| compound | space group | case | functional | remark | result |
|---|---|---|---|---|---|
| Sc3InN4 | R-3m | -3% uniaxial strain along [0001] | PET-OMAD-S+D3(BJ) (machine-learned potential) | - | volume per atom 11 Å3/atom |
| Al2 N7 Sc5 | R$\bar{3}$m, #166 | - | WC | doubtful: the gap is so narrow that the bands may be inverted | direction-averaged hole mass m$_h$ (harmonic mean) 0.420 m0 |